Calculated properties

r²SCAN gives Mn at the Σ7(111) twist GB in fcc Cu (segregation site: most compressed Cu, boundary area per solute atom = 1.16 nm²) (remark: this method missed its lab check) an E_seg vs. substitutional solute in bulk Cu (E_seg < 0: segregation favored) of 0.02 eV.
r²SCAN gives Mn at the coincidence interface of Cu(111) with Ta-terminated WC-type TaN(0001) (one solute atom per 0.66 nm², matched at 4:3 surface cells, rotated by 30°, TaN strained by -0.6% and -0.6%) (remark: not checked against measurements; an idealized interface, with no sites tried inside the TaN) a lowest segregation energy, referenced to a substitutional site in bulk Cu (negative values favour segregation) of -0.04 eV.